Computed values

Crystal, Space group, Theory, Result, lab value
cubic sodium tetrathiovanadate, I-43m, DFT-PBE, density 2.31 g/cm³; energy relative to the most stable decomposition products 37 meV/atom; cohesive energy 3.64 eV atom⁻¹, -
cubic MnCuP, F-43m, r2SCAN+rVV10, density 5.74 g/cm³; energy relative to the most stable decomposition products 17 meV/atom; cohesive energy 4.09 eV atom⁻¹, -
monoclinic NaSrN, C2/m, r2SCAN+rVV10, density 2.41 g/cm³; energy relative to the most stable decomposition products 73 meV/atom; cohesive energy 3.04 eV atom⁻¹; total density of states (TDOS) at E_F 0.38 per eV per atom, -
hexagonal TlAgSe, P-62m, r2SCAN+rVV10, density 9.06 g/cm³; energy relative to the most stable decomposition products 71 meV/atom; cohesive energy 2.97 eV atom⁻¹; total density of states (TDOS) at E_F 0.07 per eV per atom, "TlAgSe (TiNiSi type, Pnma): density 8.93 g/cm³ (X-ray diffraction)"
LiCaAs, Pnma, r2SCAN+rVV10, density 3.34 g/cm³; energy relative to the most stable decomposition products -98 meV/atom; cohesive energy 3.54 eV atom⁻¹, -
tetragonal lithium cyanate, I-4, DFT-r2SCAN, density 1.65 g/cm³; cohesive energy 5.27 eV atom⁻¹, -
rhombohedral Cr3MoSe6, R-3, DFT-r2SCAN, density 5.90 g/cm³; energy relative to the most stable decomposition products 77 meV/atom; cohesive energy 3.85 eV atom⁻¹, -
rhombohedral lithium antimony hexafluoride, R-3, DFT-PBE, density 3.42 g/cm³; energy relative to the most stable decomposition products -134 meV/atom; cohesive energy 3.91 eV atom⁻¹, -
Bi3SBr7, P3m1, r2SCAN+D4, density 5.41 g/cm³; energy relative to the most stable decomposition products 14 meV/atom, -
tetragonal CsKAuSn, I-42m, DFT-r2SCAN, density 4.19 g/cm³; energy relative to the most stable decomposition products 89 meV/atom; cohesive energy 2.36 eV atom⁻¹, -
Ta3N4, I-43d, DFT-r2SCAN, density 14.45 g/cm³; energy relative to the most stable decomposition products 484 meV/atom; cohesive energy 6.97 eV atom⁻¹; total density of states (TDOS) at E_F 0.78 per eV per atom, -
LiZnBO3, Cc, DFT-r2SCAN, density 3.60 g/cm³; energy relative to the most stable decomposition products -1 meV/atom; cohesive energy 5.22 eV atom⁻¹, -
tetragonal YbBrF, P4/nmm, r2SCAN+D4, density 7.57 g/cm³; energy relative to the most stable decomposition products -57 meV/atom, -
double perovskite La2FeIrO6, -, r2SCAN+U, density 8.29 g/cm³; energy relative to the most stable decomposition products 29 meV/atom, -
defect pyrochlore thallium metaniobate, -, r2SCAN+rVV10, density 7.63 g/cm³; energy relative to the most stable decomposition products 6 meV/atom; cohesive energy 5.89 eV atom⁻¹, -
orthorhombic KAgNi2F6, Pmn21, r2SCAN+U, density 5.01 g/cm³; energy relative to the most stable decomposition products 9 meV/atom, -
tetragonal CsBaUZrO6, P-421m, DFT-r2SCAN, density 7.24 g/cm³; energy relative to the most stable decomposition products 47 meV/atom; cohesive energy 6.40 eV atom⁻¹, -
tetragonal Tl2Cd2Te3, I-4m2, DFT-r2SCAN, density 6.88 g/cm³; energy relative to the most stable decomposition products 39 meV/atom; cohesive energy 2.31 eV atom⁻¹, -
trigonal Sn5Sb2Te6Se2, P-3m1, r2SCAN+rVV10, density 6.34 g/cm³; energy relative to the most stable decomposition products 18 meV/atom; cohesive energy 3.16 eV atom⁻¹; total density of states (TDOS) at E_F 0.02 per eV per atom, -
cubic tricesium arsenide, Fm-3m, DFT-r2SCAN, density 4.54 g/cm³; energy relative to the most stable decomposition products 27 meV/atom; cohesive energy 1.62 eV atom⁻¹, -
tetragonal GdAgF4, I41/amd, DFT-r2SCAN, density 6.46 g/cm³; energy relative to the most stable decomposition products 48 meV/atom; cohesive energy 5.02 eV atom⁻¹, -
CsCl-type nickel beryllide, -, DFT-r2SCAN, density 6.48 g/cm³; cohesive energy 4.69 eV atom⁻¹; total density of states (TDOS) at E_F 0.53 per eV per atom, density 6.252 g/cm³ (X-ray density)
orthorhombic Cr3Ir3SiP2, Amm2, DFT-PBE, density 11.03 g/cm³; cohesive energy 5.57 eV atom⁻¹; total density of states (TDOS) at E_F 0.40 per eV per atom, -
tetragonal Gd2CdSe4, I-42d, DFT-r2SCAN, density 6.15 g/cm³; energy relative to the most stable decomposition products 45 meV/atom; cohesive energy 4.45 eV atom⁻¹, "Gd2CdSe4 (Th3P4 type, I-43d): density 6.94 g/cm³"